First-principles data

H-decorated O vacancy near the interface of amorphous HfO2 on amorphous In3GaZn2O8, 0.5 Å deep in a-In3GaZn2O8, measured from interface 1; HSE06 hybrid DFT (remark: one site in one model; the passivant doesn't stay bonded at the defect; this method missed its lab check); +3/+1 CTL referenced to the VBM of amorphous In3GaZn2O8 1.63 eV
Al_In + H near the interface of amorphous Al2O3 on amorphous In3GaZn2O8, 2.3 Å deep in a-In3GaZn2O8, measured from interface 1; r2SCAN meta-GGA (remark: one site in one model; one charge is only metastable; the same calculation in HSE06 missed its lab check); +1/0 CTL referenced to the VBM of amorphous In3GaZn2O8 4.83 eV; +1/-1 CTL referenced to the VBM of amorphous In3GaZn2O8 2.22 eV